Computed values

## CO adsorbed on α-cristobalite SiO2(101) with 2.4 OSiMe3 and 2.4 OH per nm², coverage 0.61 per nm², intact
CCSD(T)-corrected RPA+rSE//r2SCAN+rVV10 results
remark: not checked against measurements; one of several forms of this termination
E_ads (negative for stable adsorption): -0.23 eV